Relaxed structures from a DFT study of Ta(NMe2)5 adsorbed on hydroxylated monoclinic HfO2(001), with 7.6 bridging OH per nm²

They can include metastable forms and reference structures, such as a clean host or a free molecule. Learned potentials proposed many of the starting structures, and made any amorphous part.

A slab (C10H46Hf32N5O72Ta), relaxed in r2SCAN+rVV10 with the first 36 atoms held:
166
Lattice="10.179 0 0 0 10.3684 0 0 0 35" pbc="T T F"
H 3.292 1.962 5
H 8.381 1.962 5.001
H 3.289 7.146 5
H 8.379 7.145 5
O 3.831 1.323 5.473
O 8.92 1.323 5.473
O 3.829 6.508 5.472
O 8.919 6.507 5.472
H 0.565 0.193 5.641
H 5.654 0.192 5.641
H 0.564 5.377 5.64
H 5.653 5.374 5.643
O 4.339 3.885 5.775
O 9.429 3.885 5.775
O 4.34 9.069 5.774
O 9.429 9.069 5.774
O 1.188 0.791 6.1
O 6.277 0.791 6.099
O 1.187 5.975 6.099
O 6.276 5.973 6.1
Hf 2.993 4.966 6.691
Hf 8.083 4.966 6.691
Hf 2.994 10.15 6.691
Hf 8.083 10.15 6.691
Hf 5.069 2.405 6.925
Hf 10.159 2.406 6.925
Hf 5.069 7.59 6.924
Hf 10.158 7.59 6.924
O 1.733 3.438 7.218
O 6.823 3.437 7.218
O 1.733 8.621 7.218
O 6.823 8.621 7.218
O 3.591 1.225 8.029
O 8.681 1.225 8.029
O 3.591 6.409 8.028
O 8.681 6.409 8.028
O 4.033 3.887 8.313
O 9.124 3.887 8.311
O 4.035 9.072 8.312
O 9.124 9.072 8.313
O 0.814 1.645 8.836
O 5.904 1.644 8.836
O 0.815 6.827 8.835
O 5.903 6.829 8.835
Hf 2.463 2.771 9.204
Hf 7.553 2.771 9.202
Hf 2.463 7.956 9.202
Hf 7.551 7.957 9.202
Hf 4.701 0.217 9.657
Hf 9.79 0.218 9.656
Hf 4.698 5.402 9.654
Hf 9.79 5.401 9.654
O 1.297 4.256 9.949
O 6.387 4.259 9.944
O 1.301 9.447 9.943
O 6.39 9.447 9.946
O 3.13 1.328 10.601
O 8.22 1.327 10.598
O 3.129 6.511 10.597
O 8.22 6.511 10.592
O 3.621 3.839 10.88
O 8.712 3.837 10.875
O 3.625 9.023 10.877
O 8.713 9.025 10.879
O 0.362 0.901 11.538
O 5.45 0.901 11.541
O 0.36 6.083 11.532
O 5.452 6.086 11.529
Hf 2.054 4.947 11.822
Hf 7.146 4.95 11.815
Hf 2.057 10.131 11.82
Hf 7.148 10.134 11.824
Hf 4.282 2.399 12.276
Hf 9.376 2.399 12.274
Hf 4.291 7.582 12.27
Hf 9.38 7.585 12.267
O 0.856 3.512 12.635
O 5.944 3.512 12.625
O 0.876 8.674 12.606
O 5.964 8.679 12.614
O 2.703 1.28 13.177
O 7.803 1.283 13.172
O 2.717 6.462 13.171
O 7.807 6.467 13.16
O 3.168 3.947 13.445
O 8.258 3.948 13.433
O 3.181 9.132 13.441
O 8.273 9.136 13.451
O 4.981 1.773 14.275
O 10.075 1.773 14.283
O 5.005 6.938 14.262
O 10.097 6.937 14.262
Hf 6.754 2.77 14.537
Hf 1.687 7.936 14.531
Hf 6.769 7.946 14.536
Hf 1.675 2.761 14.553
Hf 3.738 0.218 14.798
Hf 8.828 0.226 14.809
Hf 3.752 5.397 14.797
Hf 8.847 5.394 14.776
O 0.494 9.577 15.273
O 5.575 9.593 15.289
O 0.486 4.4 15.354
O 5.576 4.402 15.351
O 2.377 1.288 15.727
O 7.427 1.283 15.698
O 2.403 6.474 15.721
O 7.486 6.46 15.693
H 1.095 10.191 15.744
H 6.187 10.225 15.725
H 1.106 5.012 15.803
H 6.204 5.025 15.773
O 2.927 3.843 16.003
O 8.023 3.843 15.993
O 2.914 9.028 16.004
O 7.996 9.034 16.017
H 8.602 3.205 16.42
H 8.565 8.383 16.439
H 3.465 3.198 16.469
H 3.453 8.37 16.452
H 9.487 1.182 17.102
H 5.559 6.933 17.13
H 0.279 7.624 17.446
H 8.852 6.842 17.61
H 6.263 1.095 17.67
H 10.068 9.979 17.724
H 4.603 0.442 17.753
H 5.136 8.537 17.76
C 9.724 0.597 18.021
C 5.411 7.525 18.049
H 7.105 5.556 18.242
C 9.73 7.19 18.157
C 5.449 0.84 18.346
H 7.937 2.486 18.395
H 0.387 1.138 18.48
H 0.052 6.31 18.589
H 4.57 7.063 18.589
H 5.074 1.764 18.817
N 8.583 0.524 18.894
N 6.616 7.529 18.853
C 6.968 6.15 19.158
N 9.353 8.144 19.175
C 8.202 1.876 19.271
H 1.146 8.93 19.271
N 5.878 10.246 19.334
Ta 7.618 9.184 19.506
H 3.921 9.459 19.57
H 6.167 5.671 19.741
H 7.889 6.096 19.737
H 9.036 2.381 19.781
H 7.342 1.873 19.938
C 0.361 8.531 19.927
C 4.748 9.865 20.169
H 0.788 7.66 20.445
H 4.355 0.37 20.71
H 0.122 9.292 20.671
H 5.039 9.109 20.9
N 7.684 9.127 21.481
H 8.334 7.134 21.597
H 7.052 0.743 21.752
C 8.042 7.954 22.252
C 7.38 10.255 22.339
H 8.259 0.185 22.926
H 7.202 7.617 22.874
H 8.885 8.17 22.923
H 6.579 10.002 23.048

A slab (C10H46Hf32N5O72Ta), relaxed in r2SCAN+rVV10 with the first 36 atoms held:
166
Lattice="10.179 0 0 0 10.3684 0 0 0 35" pbc="T T F"
H 3.292 1.962 5
H 8.381 1.962 5.001
H 3.289 7.146 5
H 8.379 7.145 5
O 3.831 1.323 5.473
O 8.92 1.323 5.473
O 3.829 6.508 5.472
O 8.919 6.507 5.472
H 0.565 0.193 5.641
H 5.654 0.192 5.641
H 0.564 5.377 5.64
H 5.653 5.374 5.643
O 4.339 3.885 5.775
O 9.429 3.885 5.775
O 4.34 9.069 5.774
O 9.429 9.069 5.774
O 1.188 0.791 6.1
O 6.277 0.791 6.099
O 1.187 5.975 6.099
O 6.276 5.973 6.1
Hf 2.993 4.966 6.691
Hf 8.083 4.966 6.691
Hf 2.994 10.15 6.691
Hf 8.083 10.15 6.691
Hf 5.069 2.405 6.925
Hf 10.159 2.406 6.925
Hf 5.069 7.59 6.924
Hf 10.158 7.59 6.924
O 1.733 3.438 7.218
O 6.823 3.437 7.218
O 1.733 8.621 7.218
O 6.823 8.621 7.218
O 3.591 1.225 8.029
O 8.681 1.225 8.029
O 3.591 6.409 8.028
O 8.681 6.409 8.028
O 4.034 3.888 8.313
O 9.124 3.888 8.312
O 4.034 9.071 8.312
O 9.123 9.071 8.312
O 0.815 1.644 8.835
O 5.904 1.643 8.835
O 0.814 6.829 8.836
O 5.903 6.829 8.836
Hf 2.463 2.773 9.203
Hf 7.552 2.773 9.202
Hf 2.463 7.955 9.203
Hf 7.552 7.955 9.203
Hf 4.699 0.217 9.655
Hf 9.79 0.216 9.654
Hf 4.699 5.402 9.656
Hf 9.789 5.402 9.656
O 1.301 4.265 9.943
O 6.389 4.263 9.944
O 1.297 9.44 9.949
O 6.387 9.442 9.947
O 3.129 1.327 10.598
O 8.22 1.327 10.594
O 3.129 6.512 10.6
O 8.219 6.511 10.597
O 3.624 3.84 10.877
O 8.713 3.84 10.874
O 3.622 9.023 10.88
O 8.711 9.022 10.879
O 0.361 0.898 11.53
O 5.452 0.903 11.531
O 0.359 6.087 11.541
O 5.449 6.088 11.538
Hf 2.057 4.948 11.821
Hf 7.147 4.951 11.819
Hf 2.055 10.132 11.822
Hf 7.145 10.134 11.819
Hf 4.287 2.398 12.271
Hf 9.382 2.399 12.264
Hf 4.285 7.584 12.277
Hf 9.375 7.585 12.277
O 0.876 3.489 12.603
O 5.959 3.497 12.612
O 0.856 8.696 12.636
O 5.946 8.696 12.63
O 2.712 1.279 13.172
O 7.807 1.285 13.164
O 2.706 6.465 13.177
O 7.801 6.468 13.169
O 3.179 3.947 13.443
O 8.268 3.954 13.437
O 3.169 9.131 13.444
O 8.26 9.138 13.443
O 5.003 1.75 14.261
O 10.095 1.754 14.257
O 4.989 6.951 14.277
O 10.071 6.963 14.288
Hf 1.678 2.759 14.537
Hf 6.774 2.753 14.525
Hf 6.76 7.955 14.547
Hf 1.672 7.95 14.55
Hf 3.75 0.214 14.795
Hf 8.842 0.219 14.79
Hf 3.741 5.401 14.797
Hf 8.831 5.399 14.795
O 0.51 4.435 15.25
O 5.561 4.385 15.3
O 0.485 9.585 15.356
O 5.573 9.587 15.358
O 2.408 1.298 15.722
O 7.453 1.259 15.698
H 6.183 4.998 15.745
H 1.127 5.073 15.671
O 2.378 6.472 15.723
O 7.45 6.474 15.7
H 1.104 10.193 15.811
H 6.203 10.227 15.757
O 8.014 3.826 15.959
O 2.905 3.854 16.009
O 2.924 9.027 16.003
O 8.029 9.03 16.006
H 3.453 3.187 16.433
H 8.623 8.391 16.41
H 3.467 8.383 16.463
H 8.277 3.33 16.749
H 10.035 2.014 17.118
H 5.477 6.474 17.361
H 0.372 5.958 17.469
H 8.825 6.458 17.494
H 6.428 2.022 17.593
H 0.21 3.631 17.735
H 4.787 2.683 17.77
C 10.085 2.632 18.034
H 5.099 4.864 18.013
H 8.316 0.671 18.074
C 9.722 6.318 18.101
C 5.64 2.236 18.312
C 5.403 5.872 18.284
H 7.102 7.84 18.306
H 10.046 7.304 18.474
H 5.273 1.277 18.713
H 0.7 2.189 18.651
N 8.807 2.635 18.731
H 4.609 6.328 18.894
C 8.462 1.241 19.001
N 6.673 5.875 18.989
N 9.447 5.4 19.183
C 7.033 7.264 19.24
H 1.307 4.826 19.331
N 6.101 3.109 19.364
Ta 7.792 4.253 19.526
H 9.279 0.759 19.558
H 7.552 1.165 19.592
H 4.138 3.777 19.825
H 7.985 7.338 19.762
H 6.261 7.747 19.857
C 0.483 5.191 19.959
C 5.02 3.336 20.312
H 0.818 6.137 20.409
H 4.696 2.386 20.763
H 0.316 4.468 20.758
H 5.333 4.009 21.112
N 7.95 4.208 21.489
H 8.001 2.111 21.592
H 7.938 6.292 21.734
C 8.028 2.978 22.25
C 7.985 5.383 22.333
H 8.958 2.936 22.834
H 8.908 5.413 22.928
H 7.189 2.898 22.956
H 7.138 5.391 23.034

A slab (C10H46Hf32N5O72Ta), relaxed in r2SCAN+rVV10 with the first 36 atoms held:
166
Lattice="10.179 0 0 0 10.3684 0 0 0 35" pbc="T T F"
H 3.292 1.962 5
H 8.381 1.962 5.001
H 3.289 7.146 5
H 8.379 7.145 5
O 3.831 1.323 5.473
O 8.92 1.323 5.473
O 3.829 6.508 5.472
O 8.919 6.507 5.472
H 0.565 0.193 5.641
H 5.654 0.192 5.641
H 0.564 5.377 5.64
H 5.653 5.374 5.643
O 4.339 3.885 5.775
O 9.429 3.885 5.775
O 4.34 9.069 5.774
O 9.429 9.069 5.774
O 1.188 0.791 6.1
O 6.277 0.791 6.099
O 1.187 5.975 6.099
O 6.276 5.973 6.1
Hf 2.993 4.966 6.691
Hf 8.083 4.966 6.691
Hf 2.994 10.15 6.691
Hf 8.083 10.15 6.691
Hf 5.069 2.405 6.925
Hf 10.159 2.406 6.925
Hf 5.069 7.59 6.924
Hf 10.158 7.59 6.924
O 1.733 3.438 7.218
O 6.823 3.437 7.218
O 1.733 8.621 7.218
O 6.823 8.621 7.218
O 3.591 1.225 8.029
O 8.681 1.225 8.029
O 3.591 6.409 8.028
O 8.681 6.409 8.028
O 4.033 3.887 8.313
O 9.124 3.887 8.311
O 4.035 9.072 8.312
O 9.123 9.072 8.313
O 0.814 1.644 8.836
O 5.903 1.644 8.836
O 0.815 6.827 8.835
O 5.903 6.829 8.835
Hf 2.463 2.771 9.203
Hf 7.553 2.771 9.202
Hf 2.463 7.956 9.202
Hf 7.551 7.956 9.202
Hf 4.701 0.217 9.657
Hf 9.789 0.218 9.656
Hf 4.698 5.402 9.654
Hf 9.79 5.401 9.654
O 1.297 4.255 9.949
O 6.387 4.258 9.944
O 1.3 9.447 9.943
O 6.39 9.447 9.946
O 3.13 1.327 10.6
O 8.219 1.326 10.598
O 3.128 6.511 10.597
O 8.22 6.511 10.592
O 3.62 3.839 10.88
O 8.711 3.836 10.875
O 3.625 9.023 10.876
O 8.713 9.024 10.878
O 0.361 0.901 11.538
O 5.449 0.9 11.541
O 0.36 6.083 11.532
O 5.451 6.085 11.529
Hf 2.054 4.946 11.822
Hf 7.145 4.949 11.814
Hf 2.057 10.13 11.82
Hf 7.148 10.133 11.823
Hf 4.281 2.398 12.276
Hf 9.376 2.398 12.274
Hf 4.29 7.582 12.269
Hf 9.379 7.584 12.267
O 0.854 3.511 12.636
O 5.943 3.51 12.624
O 0.875 8.674 12.607
O 5.964 8.677 12.613
O 2.702 1.279 13.177
O 7.802 1.281 13.172
O 2.716 6.462 13.171
O 7.807 6.466 13.159
O 3.168 3.946 13.446
O 8.257 3.946 13.432
O 3.18 9.131 13.441
O 8.272 9.135 13.451
O 4.979 1.772 14.275
O 10.074 1.77 14.284
O 5.004 6.937 14.262
O 10.097 6.935 14.262
Hf 6.753 2.768 14.537
Hf 1.685 7.936 14.531
Hf 6.768 7.944 14.535
Hf 1.673 2.76 14.554
Hf 3.737 0.217 14.798
Hf 8.827 0.225 14.81
Hf 3.751 5.396 14.797
Hf 8.847 5.392 14.776
O 5.575 4.401 15.35
O 0.491 9.574 15.276
O 5.574 9.592 15.287
O 0.485 4.399 15.356
O 2.376 1.287 15.727
O 7.424 1.281 15.697
O 2.401 6.472 15.721
O 7.486 6.457 15.691
H 1.093 10.187 15.748
H 6.186 10.226 15.721
H 1.105 5.011 15.802
H 6.204 5.024 15.771
O 2.927 3.842 16.003
O 8.022 3.84 15.992
O 2.913 9.027 16.003
O 7.994 9.031 16.017
H 8.601 3.204 16.421
H 8.565 8.38 16.437
H 3.465 3.197 16.469
H 3.45 8.368 16.453
H 9.469 1.175 17.109
H 5.551 6.894 17.112
H 0.26 7.597 17.462
H 8.827 6.823 17.617
H 4.576 0.433 17.722
H 6.237 1.091 17.661
H 5.126 8.507 17.719
H 10.043 9.969 17.729
C 9.697 0.586 18.028
C 5.394 7.496 18.023
C 9.703 7.17 18.169
C 5.417 0.826 18.327
H 7.091 5.53 18.255
H 7.906 2.474 18.399
H 0.356 1.123 18.497
H 0.016 6.289 18.611
H 4.544 7.043 18.558
H 5.035 1.743 18.805
N 6.589 7.507 18.841
N 8.549 0.51 18.891
C 6.938 6.132 19.163
N 9.322 8.131 19.179
C 8.165 1.859 19.274
H 1.114 8.917 19.279
N 5.839 10.221 19.307
Ta 7.582 9.168 19.496
H 3.88 9.431 19.506
H 6.127 5.656 19.737
H 8.996 2.361 19.791
H 7.848 6.084 19.759
H 7.302 1.852 19.936
C 0.325 8.523 19.935
C 4.7 9.824 20.122
H 0.749 7.657 20.463
H 4.301 0.318 20.676
H 0.082 9.291 20.671
H 4.983 9.053 20.841
N 7.632 9.119 21.471
H 8.366 7.156 21.603
H 6.904 0.703 21.732
C 8.031 7.964 22.252
C 7.274 10.236 22.323
H 8.138 0.213 22.908
H 7.199 7.594 22.866
H 8.856 8.22 22.932
H 6.487 9.949 23.035

A slab (C10H46Hf32N5O72Ta), relaxed in r2SCAN+rVV10 with the first 36 atoms held:
166
Lattice="10.179 0 0 0 10.3684 0 0 0 35" pbc="T T F"
H 3.292 1.962 5
H 8.381 1.962 5.001
H 3.289 7.146 5
H 8.379 7.145 5
O 3.831 1.323 5.473
O 8.92 1.323 5.473
O 3.829 6.508 5.472
O 8.919 6.507 5.472
H 0.565 0.193 5.641
H 5.654 0.192 5.641
H 0.564 5.377 5.64
H 5.653 5.374 5.643
O 4.339 3.885 5.775
O 9.429 3.885 5.775
O 4.34 9.069 5.774
O 9.429 9.069 5.774
O 1.188 0.791 6.1
O 6.277 0.791 6.099
O 1.187 5.975 6.099
O 6.276 5.973 6.1
Hf 2.993 4.966 6.691
Hf 8.083 4.966 6.691
Hf 2.994 10.15 6.691
Hf 8.083 10.15 6.691
Hf 5.069 2.405 6.925
Hf 10.159 2.406 6.925
Hf 5.069 7.59 6.924
Hf 10.158 7.59 6.924
O 1.733 3.438 7.218
O 6.823 3.437 7.218
O 1.733 8.621 7.218
O 6.823 8.621 7.218
O 3.591 1.225 8.029
O 8.681 1.225 8.029
O 3.591 6.409 8.028
O 8.681 6.409 8.028
O 4.034 3.887 8.312
O 9.123 3.887 8.312
O 4.035 9.072 8.311
O 9.124 9.072 8.312
O 0.813 1.646 8.837
O 5.903 1.645 8.837
O 0.815 6.829 8.836
O 5.903 6.829 8.836
Hf 2.464 2.771 9.203
Hf 7.553 2.771 9.203
Hf 2.463 7.957 9.202
Hf 7.552 7.957 9.202
Hf 4.701 0.217 9.657
Hf 9.789 0.218 9.656
Hf 4.699 5.402 9.655
Hf 9.79 5.4 9.653
O 1.298 4.256 9.947
O 6.388 4.259 9.946
O 6.392 9.449 9.944
O 1.303 9.451 9.94
O 3.13 1.328 10.6
O 8.218 1.327 10.599
O 3.129 6.512 10.597
O 8.22 6.511 10.593
O 3.622 3.838 10.879
O 8.711 3.837 10.877
O 3.625 9.024 10.874
O 8.714 9.024 10.875
O 0.358 0.899 11.542
O 5.449 0.9 11.542
O 0.359 6.079 11.531
O 5.45 6.084 11.532
Hf 2.055 4.947 11.82
Hf 7.146 4.95 11.817
Hf 2.057 10.132 11.819
Hf 7.15 10.136 11.822
Hf 4.284 2.4 12.277
Hf 9.375 2.401 12.277
Hf 4.288 7.583 12.268
Hf 9.384 7.584 12.265
O 0.857 3.51 12.632
O 5.949 3.507 12.626
O 0.883 8.664 12.595
O 5.967 8.676 12.608
O 2.703 1.281 13.175
O 7.802 1.283 13.176
O 2.714 6.461 13.169
O 7.808 6.472 13.162
O 3.168 3.946 13.442
O 8.259 3.955 13.439
O 3.181 9.131 13.437
O 8.278 9.141 13.442
O 4.984 1.772 14.28
O 10.067 1.785 14.285
O 4.997 6.944 14.262
O 10.096 6.938 14.261
Hf 6.758 2.769 14.544
Hf 1.682 7.938 14.532
Hf 6.774 7.936 14.52
Hf 1.671 2.766 14.55
Hf 3.737 0.216 14.791
Hf 8.838 0.218 14.806
Hf 3.752 5.397 14.791
Hf 8.838 5.402 14.788
O 0.534 9.623 15.227
O 5.574 4.404 15.347
O 5.567 9.598 15.292
O 0.484 4.402 15.356
O 2.375 1.287 15.725
O 7.439 1.28 15.707
H 6.209 5.059 15.723
O 7.429 6.421 15.688
O 2.405 6.474 15.72
H 1.139 10.264 15.661
H 6.202 10.251 15.663
H 1.105 5.017 15.798
O 8.038 8.979 15.927
O 2.926 3.843 16.001
O 8.029 3.838 16
O 2.927 9.028 16.008
H 8.63 3.195 16.388
H 3.487 8.366 16.423
H 3.474 3.195 16.451
H 7.972 8.671 16.844
H 9.585 1.404 17.042
H 5.691 7.198 17.255
H 0.638 7.966 17.445
H 9.226 7.176 17.53
H 0.055 10.214 17.627
H 6.494 1.29 17.843
H 5.402 8.846 17.844
C 9.914 0.837 17.94
H 4.853 0.63 18.023
C 10.085 7.498 18.12
C 5.689 7.842 18.148
H 7.4 5.844 18.151
H 0.613 1.385 18.311
H 8.149 2.726 18.504
H 0.398 6.606 18.536
C 5.721 1.043 18.569
H 4.918 7.439 18.822
N 6.998 7.831 18.782
N 8.858 0.764 18.919
H 5.367 1.969 19.048
C 7.345 6.441 19.07
N 9.688 8.417 19.169
H 1.438 9.301 19.217
C 8.508 2.111 19.342
N 6.211 0.095 19.549
H 8.299 6.371 19.588
Ta 7.969 9.433 19.615
H 6.573 5.989 19.711
H 9.388 2.617 19.764
C 0.704 8.839 19.891
H 4.273 9.656 19.854
H 7.724 2.095 20.097
H 1.195 7.975 20.361
C 5.119 10.061 20.424
H 0.46 9.562 20.672
H 4.74 0.555 20.992
H 5.445 9.3 21.134
H 8.841 7.338 21.599
N 8.089 9.3 21.588
H 7.364 0.866 21.962
C 8.562 8.126 22.298
C 7.764 0.009 22.502
H 9.442 8.366 22.911
H 7.787 7.734 22.97
H 8.652 0.336 23.061
H 7.012 10.056 23.237
